At the PBEsol level, Zn3Cd3Se5Te [C2/m, no. 12] shows a D(E) averaged from about 0.4 eV below to about 0.4 eV above EF of 0.276 states/eV per atom.

At the PBEsol level, Ba2TiTaO6 [Fm-3m, no. 225] shows a lowest q = 0 optical phonon frequency ν_opt (minus sign if imaginary) of 123.1 1/cm, a reflectivity R(λ = 589 nm) of 7.488 %, an index of refraction at 589 nm of 1.748, a 589 nm extinction coefficient of 0.077, an index of refraction at 193 nm of 2.052 and a 193 nm extinction coefficient of 0.919.

According to LDA, Pb4Cd2O4BrCl3 [P1, no. 1] (+1.5% equibiaxial strain in (010)) has a reciprocal of the direction-averaged inverse hole effective mass of 1.395 m0.

According to MS1, Mn2FePtNi2 [P4mm, no. 99] has a magnetic moment of 2.08 Bohr magnetons per atom.

At the sX-LDA level, AgAu2CuIn2 [P3m1] shows a calculated band gap of 0.00 eV.

According to PBEsol, Ba2CuInO3S [P4/nmm, no. 129] (shear strain of +3% between the [110] and [001] directions) (remark: doubtful: the cells may differ in a second way, such as a distortion that only some of them made, so their differences needn't come from the stated change) has a strain energy per atom of 2.084 meV/atom.

According to PBEsol, K2AgAuSe2 [P-6m2] (remark: without LO-TO splitting) has an ω_max(Γ) of 166 1/cm.

According to LDA, RuPtPdNi5 [P4/mmm, no. 123] has a V/N of 11.6 Å³ per atom.